DFT results

1. orthorhombic La₂Si in Cmcm, No. 63: LDA (remark: doubtful: it includes the strain energy of another functional's geometry) formation energy -0.4 eV per atom
2. tetragonal Ti₄MoCo₃ in P4/mmm, No. 123: r2SCAN+rVV10 (remark: doubtful: a missing or small moment may come from starting with too little spin, or none) formation energy -0.2 eV per atom
3. rhombohedral Be₂Zn₂Se₃Te in R3m, No. 160: GGA-PBEsol formation energy -0.6 eV per atom
4. TaNb2TiC4 in P3m1: GGA-PBEsol formation energy -0.2 eV per atom
5. tetragonal Y₃CoNi₂ in P4/mmm, No. 123: GGA-PBEsol formation energy -0.3 eV per atom
6. orthorhombic K₂SiP₂ in Ibam, No. 72: r²SCAN formation energy -0.6 eV per atom
7. trigonal B₃As₂Bi in P3m1, No. 156: GGA-PBEsol formation energy 0.4 eV per atom
8. CsRbK2Cd4As4 in C2/m: r²SCAN formation energy -0.5 eV per atom
9. trigonal HgZn₇S₄Se₄ in P3m1, No. 156: r²SCAN formation energy -0.8 eV per atom
10. tetragonal CaAgGeSi₂ in I4mm, No. 107: optB88-vdW formation energy -0.1 eV per atom
11. AlGa2BSb3As in Pm: HSE formation energy -0.1 eV per atom
12. trigonal CsGeO₆I in P312, No. 149: GGA-PBEsol formation energy -1.2 eV per atom
13. trigonal SnSi₆C in P3m1, No. 156: AM05 (remark: doubtful: it includes the strain energy of another functional's geometry) formation energy 0.4 eV per atom
14. orthorhombic TaMoPd₂ in Cmmm, No. 65: PET-OMAD-S (machine-learned potential) formation energy -0.2 eV per atom
15. MnTeF in P3m1: rVV10 (remark: not the ground state) formation energy -1.0 eV per atom
16. tetragonal AgCuAl₂S₄ in I-4, No. 82: GGA-PBEsol formation energy -0.8 eV per atom
17. tetragonal MgScSi₂ in P4/mmm, No. 123: r2SCAN+D3(BJ)-ATM formation energy -0.3 eV per atom
18. ZrZn2Ge in I4/mmm: r²SCAN formation energy -0.3 eV per atom
19. K2NbO3F in I4mm: GGA-PBEsol formation energy -2.6 eV per atom
20. monoclinic GaAl₂AsP₂ in Cm, No. 8: r²SCAN formation energy -0.6 eV per atom
21. tetragonal CaCuSi₃ in I4mm, No. 107: WC formation energy -0.3 eV per atom
22. monoclinic In₂Te₂BrI in Cm, No. 8: r²SCAN (remark: doubtful: it includes the strain energy of another functional's geometry) formation energy -0.7 eV per atom
23. orthorhombic Sr₂MgSbAs in Cmc2₁, No. 36: r²SCAN formation energy -1.2 eV per atom
24. tetragonal Ag₂ZnSiO₄ in I-42m, No. 121: GGA-PBEsol formation energy -1.4 eV per atom
25. tetragonal B₂NSb in I-42d, No. 122: LDA (remark: doubtful: it includes the strain energy of another functional's geometry) formation energy 0.1 eV per atom
26. tetragonal NiCuIn₄ in I422, No. 97: r2SCAN+rVV10 (remark: doubtful: it includes the strain energy of another functional's geometry) formation energy -0.1 eV per atom
27. monoclinic ZrTiV₁₀ in C2/m, No. 12: LDA (remark: doubtful: it includes the strain energy of another functional's geometry) formation energy 0.1 eV per atom
28. Ge2C3 in I-4m2: revTPSS (remark: doubtful: it includes the strain energy of another functional's geometry) formation energy 0.7 eV per atom
29. monoclinic Sn₅S₂SeTe₂ in C2/m, No. 12: PET-OMat-S (machine-learned potential) formation energy -0.4 eV per atom
30. tetragonal Rh₅Ir in P4/mmm, No. 123: MS-PBEl formation energy 0.0 eV per atom
31. tetragonal ZrAu₄ in I4/m, No. 87: HSE formation energy -0.4 eV per atom
32. orthorhombic Y₂Ru₂Zn in Immm, No. 71: WC formation energy -0.3 eV per atom